Simulation summary

At the HSE06//r²SCAN+rVV10 level, initially bare amorphous InGaZnO4, after adsorbing 7.7 HBr per nm² (1.16 nm² cell) (remark: a rebuilt layer, which a real surface needn't reach; one patch of a glass that a learned potential made) shows an E_VBM − E_vac for the upper half of the slab of -7.54 eV and a vacuum-referenced CBM projected on the upper half of the slab of -4.46 eV.
At the r²SCAN+rVV10 level, the reaction O-TaCl4* + AlMe3 → O-TaMeCl3* + AlMe2Cl (ligand swap with a co-reactant; following O-H* + TaCl5 → O-TaCl4* + HCl; the grafted Ta is bonded to one O and one OH of the surface) on OH-terminated α-cristobalite SiO₂(101), 4.9 single SiOH/nm² (1.63 nm² cell) shows a bond distance of the new Ta-C bond in the product state of 2.13 Å.